Calculated properties

PtNi$_{2}$ (Immm, orthorhombic), -2% strain applied along the [100] axis by PBEsol -> longest Pt–neighbour distance in the first coordination sphere 2.579 angstrom, average Poisson strain 0.631 %
Fe$_{2}$Co$_{3}$Pt (Cmmm, orthorhombic), under biaxial strain of +1.6% in the (100) plane by PBEsol -> longest Pt–neighbour distance in the first coordination sphere 2.863 angstrom, strain along the (100) plane normal -1.087 %